chlorine substituting for oxygen in amorphous indium zinc oxide with In:Zn = 1:1, at an O site originally bonded to Zn at 1.93 Å, In at 2.11 Å, In at 2.13 Å, In at 2.62 Å
functional: HSE06
remark: a learned potential made the glass; not checked against measurements; one site in one model; includes a lasting rearrangement of the glass
Fermi level, counted upwards from the conduction band minimum, at which the ion takes two electrons and parts into a neutral O vacancy and a distant ion (charge +1): 0.97 eV

fluorine substituting for oxygen in amorphous gallium zinc oxide with Ga:Zn = 5:1, mean over sites
functional: HISS
remark: a learned potential made the glass; not checked against measurements
Fermi level, counted upwards from the conduction band minimum, at which the ion takes two electrons and parts into a neutral O vacancy and a distant ion (charge +1): -0.40 eV